DFT results

C14 Os2Sc was studied in PET-OMAD-S (machine-learned potential), where its bulk modulus equals 238 GPa.

Within DFT-PBEsol, ordered Mg0.5Zn0.5Se (P3m1) is found to have a bulk modulus of 55 GPa.

Within DFT-PBEsol, antiperovskite Ca3NBi is found to have a bulk modulus of 59 GPa.

Within PET-OMAD-S (machine-learned potential), galena (PbS) (Fm-3m) (pressure: 1 GPa) is found to have a bulk modulus of 56 GPa. Experimentally, PbS (Fm-3m) at ambient pressure has a bulk modulus of 52 GPa.

Within DFT-PBEsol, Cd2CaP2 (P-3m1) is found to have a bulk modulus of 64 GPa.

Within DFT-PBEsol, TaHf2C2N (P3m1) is found to have a bulk modulus of 283 GPa.

Ga2PSb (P3m1) was studied in DFT-PBEsol, where its bulk modulus equals 63 GPa.

Al2InP2As (P3m1) was studied in DFT-PBEsol, where its bulk modulus equals 74 GPa.